Calculated properties

[r2SCAN+rVV10] MgMn2O8, W atom occupying a Mn lattice site (WMn) in a sheet, 1 of 6 replaced (remark: doubtful: the run may have ended in a false, metastable or unconverged electronic or spin state): work function = 8.71 eV
[r2SCAN] NiPO4 (No. 109): mean electron mass = 1.45 m_e
[PBEsol+DMFT] WMnFe4 (No. 216), Bi atom occupying a W lattice site (BiW), 1 of 4 replaced: largest lasting moment of a d shell in the paramagnet = 3.470 μB, largest instantaneous moment of a d shell = 3.657 μB
[HSE06] In4GaAs2Sb3(100) (No. 119), film thickness 6.7 Å: theoretical band gap = 0.52 eV
[r2SCAN] CaZrO3(10-11) (No. 148), film thickness 9.2 Å: electron affinity = 1.12 eV
[HSE06] Sc5Sb4Te (I4/m): theoretical band gap = 0.00 eV
[PBEsol] Ga5NPAs3(010) (No. 44), film thickness 7.6 Å: surface energy = 0.65 J/m2
[PBEsol] Cr3B2 (No. 127), neutral B vacancy defect (VB), cell size N_atoms = 30: density of states within about 0.4 eV of the Fermi level = 0.787 states/eV per atom